1. amorphous oxide with a metal composition of In:Ga:Zn = 1:4:1, O atom (bonded to 1 In and 2 Ga; 3.75 Å from the defect) at an O vacancy (charge +2; the missing O was bonded to 1 In and 2 Ga; nearest metals Ga at 1.7 Å, Ga at 2.1 Å, In at 2.8 Å, Zn at 3.0 Å and Ga at 3.4 Å): LAK on r²SCAN geometries (remark: such values missed their lab check; a learned potential made the glass) C_Q(¹⁷O) 4.91 MHz
2. Si (Fd-3m) with Ga on 0.463% of the Si sites (2.3×10²⁰ cm⁻³), periodic array of neutral dopants, at the undoped r2SCAN lattice, no spin-orbit coupling: LAK on r²SCAN geometries (remark: the same calculation in HSE06 missed its lab check) hole effective mass from the plasma frequency 0.364 m0, ω_p (unscreened) 0.932 eV
3. gas-phase ligand-exchange intermediate (reactants MoCl₄ + BH₃, products MoHCl₃ + BH₂Cl), multiplicity = 3, bonds present: both old and new: r²SCAN-D4//ωB97X-D3(BJ) (remark: not checked against measurements) enthalpy change from the free reactants at 298 K -75.3 kJ mol⁻¹
4. aqueous [Hf(C₆H₅O₇)(OH)(H₂O)₃] complex, distorted capped trigonal prismatic, singlet, ligand bound by 1 alcohol O and 2 carboxyl O, protonated at carboxyl O; ligand, in any protonation state: citrate: B3LYP-D4/C-PCM with no outer waters highest harmonic frequency 3833 cm-1
5. Co/Si-terminated CoSi₂(110) with an adlayer of Cl atoms, lateral cell area: 1.21 nm²: optB88-vdW//rev-vdW-DF2 (remark: not checked against measurements; lies above a mixture of thinner and denser layers in rev-vdW-DF2) mean energy of formation per adsorbate from Cl₂(g) at 12.4 per nm² -1.34 eV
6. amorphous In-Ga-Zn oxide (In:Ga:Zn = 4:2:3), O atom (neighbours Ga at 1.83 Å (which has 4 O), In at 2.11 Å (5 O), In at 2.14 Å (5 O)), defect-free, quenched sample 2, 1 eV broadening, energy scale calibrated to ZnO's measured peak: LAK with a full core hole on r²SCAN geometries (remark: such values missed their lab check; a learned potential made the glass) O K-edge absorption onset at a cross section of 0.25 Mb 531.63 eV, center of gravity of the O K-edge absorption from 528 to 548 eV 538.03 eV, O K-edge XANES peak energy (peak 1 of 2) 534.5 eV, hν at the 2nd of 2 O K-edge absorption maxima 538.5 eV
7. gaseous WO2(OMe)2, name: dimethoxodioxotungsten: PBE0-D3(BJ)//ωB97X-D3(BJ) (remark: not checked against measurements) ionisation energy (vertical) 10.45 eV, adiabatic ionization energy 9.91 eV, electron affinity E(optimized neutral) − E(optimized anion) 0.80 eV, vertical detachment energy of the anion 2.13 eV
8. 1.85 at.% Al-substituted Si (Fd-3m, impurity density 9.2×10²⁰ cm⁻³), ordered array of charge-neutral dopants, undoped r2SCAN cell parameters, dopant point group -43m: r2SCAN (remark: not checked against measurements) interatomic distance from Al averaged over its first nearest neighbors (1NN) 2.413 Å, Al off-center displacement 0.00 Å, average nearest-neighbor distance of the replaced atom in the undoped crystal 2.357 Å